DFT results

- Hg3Zn3SeTe5 (space group Pm), neutral Hg vacancy (site 2 of 3), 24-atom cell, from the pure elements: optB88-vdW (remark: doubtful: it includes the strain energy of another functional's geometry) defect formation energy 0.68 eV
- Ba2Pt2Al (space group R-3m): r2SCAN (remark: doubtful: it includes the strain energy of another functional's geometry) E_form -0.81 eV/atom
- CoAs2O6(11-20) surface (space group P-31m), 4.8 Å film: r2SCAN (remark: not the ground state) maximum local spin moment 2.583 Bohr magnetons
- hexagonal Laves phase Be2W, tungsten-site zirconium (Zr_W), 1 in 12: r2SCAN unit-cell edge length a 4.477 Å, unit-cell parameter c 7.340 Å, mean distance between the dopant and its 16 nearest neighbours 2.703 Å, ΔV/V (per-atom volumes) 2.158 %
- PdPtSi2 (space group Pmn21): r2SCAN bulk elastic modulus 177 GPa
- Rh5Sn (space group Cmmm), neutral rhodium vacancy defect (Vac_Rh) (site 1 of 3), 36-atom cell: r2SCAN density of electronic states g(E) within roughly 0.4 eV on either side of the Fermi level 1.183 states/eV per atom
- MgZn2SSe2 (space group Imm2): DD-r2SCANH calculated largest spacing between adjacent energy levels near the Fermi level 3.489 eV, calculated HOMO-LUMO gap 3.489 eV
- ThSi2-type yttrium disilicide, silicon-site silver (Ag_Si), 25% Ag: r2SCAN unit-cell parameter c 14.28 Å, mean distance between the dopant and its 3 nearest neighbours 2.408 Å, ΔV/V (per-atom volumes) 3.550 %